Computed values

triclinic In2MnZnBr6 in #1 | DFT-HSE06 | largest unsigned sphere-projected magnetic moment among manganese sites 4.38 μB
trigonal ReNiAcO6 in #149 | DFT-HSE06 | largest unsigned sphere-projected magnetic moment among nickel sites 1.69 μB
tetragonal Fe2Ca3O5Cl2 in #139 | DFT-HSE06 | largest unsigned sphere-projected magnetic moment among iron sites 3.81 μB
La3MnGa5O14 in P321 | DFT-HSE06 | largest unsigned sphere-projected magnetic moment among manganese sites 2.69 μB
triclinic Ni2CoV3P6O24 in #1 | DFT-HSE06 | largest unsigned sphere-projected magnetic moment among cobalt sites 2.60 μB | largest unsigned sphere-projected magnetic moment among nickel sites 1.78 μB | largest unsigned sphere-projected magnetic moment among vanadium sites 0.81 μB
LiTlFe2Br8 in C2/m | DFT-HSE06 | largest unsigned sphere-projected magnetic moment among iron sites 3.92 μB | largest unsigned sphere-projected magnetic moment among bromine sites 0.14 μB
monoclinic Pt2CoNa2O6 in #12 | DFT-HSE06 | largest unsigned sphere-projected magnetic moment among cobalt sites 2.61 μB
CsCo2PdCl8 in R-3 | DFT-HSE06 | largest unsigned sphere-projected magnetic moment among cobalt sites 2.55 μB | largest unsigned sphere-projected magnetic moment among palladium sites 0.53 μB